DFT results

(001) facet of monoclinic-phase HfO₂, fluorinated to 7.6 bridging F per nm², O atom (bonded to C) of intact adsorbed CO, adsorbate coverage of 0.95 per nm² by r2SCAN ΔSCF on r2SCAN+rVV10 geometries (remark: its lab check passed, but had no case like this; one of several forms of this termination; the surface is metastable, as it has a lower form; less sure, as electrons probably drifted into a level that the hole pulls down) → O 1s binding energy (referenced to the vacuum level of the adsorbate-free surface, calibrated to one measured line) 541.51 eV, XPS chemical shift of O 1s from the substrate component 5.08 eV, screening component of the substrate-referenced oxygen 1s binding-energy shift 1.75 eV